Computed values

DFT-PBEsol run on orthorhombic Pd-Ni-Sn compound PdNiSn2 [Pmc21, no. 26] finished: cell volume per atom = 18 Å3/atom
PBE+D3(BJ) run on monoclinic MoSSe [Cm, no. 8] finished: lattice parameter a = 25.46 Å, unit cell dimension b = 3.212 Å, lattice parameter c = 5.559 Å, density ρ = 6.188 g/cm^3, mean nearest-neighbour distance = 2.441 Å, β (conventional cell) = 102.2 deg
DFT-PBE run on orthorhombic cesium copper bromide (CsCu2Br3) [Cmcm, no. 63], -3.6% (001) biaxial strain, out-of-plane dimension fixed (remark: without LO-TO splitting) finished: maximum zone-center phonon frequency (no LO-TO splitting) = 207 cm⁻¹
DFT (r2SCAN) run on GaS (gallium monosulfide), two-dimensional structure (remark: doubtful) finished: reciprocal of the direction-averaged inverse hole effective mass = 3.539 m₀